Computed values

Q: What does r2SCAN with HSE06 band edges give for V on Zn's site in Y2ZnS4 (Pnma) (remark: further charges may be stable)?
A: The PL band width W(300 K) for hole capture by the 0 state is 0.44 eV.

Task: estimate the r2SCAN with HSE06 band edges result for Cr on Ti's site in Ba2TiO4 (P21/c) (remark: Its formation energy is below zero at every Fermi level, so either the crystal takes up this defect in bulk, or a competing phase that would limit it isn't listed).
Answer: PL FWHM (300 K, electron capture, initial charge +1) 0.72 eV

Q: What does r2SCAN with HSE06 band edges give for Ga_{Ca} in Ca3Ga2N4 (C2/c, #15) (on the 4e position, fractional coordinates 0, 0.1, 0.25)?
A: The PL band width W(300 K) for hole capture by the 0 state is 0.54 eV.

Task: estimate the r2SCAN with HSE06 band edges result for Si on As's site in Zn4O(AsO4)2 (P21/c) (site 4e at 0.0 0.52 0.21) (remark: further charges may be stable).
Answer: PL FWHM (300 K, electron capture, initial charge 0) 0.72 eV

Task: estimate the HSE06 result for interstitial Sb in AlSb (F-43m).
Answer: PL band width W(300 K) for hole capture by the -1 state 0.21 eV

Q: What does r2SCAN+rVV10 with HSE06 band edges give for N_{Te} in defect chalcopyrite CdAl2Te4 (remark: further charges may be stable)?
A: The PL FWHM (300 K, electron capture, initial charge 0) is 0.36 eV.

Task: estimate the r2SCAN with HSE06 band edges result for V_{Si} in beta-Ca2SiO4 (P21/c, #14) (remark: further charges may be stable).
Answer: PL FWHM (300 K, electron capture, initial charge -3) 0.76 eV

Task: estimate the r2SCAN with HSE06 band edges result for O_{P} in FeSi4P4 (P1, #1) (Wyckoff position 1a (0.76, 0.64, 0.56)).
Answer: PL band width W(300 K) for hole capture by the 0 state 0.26 eV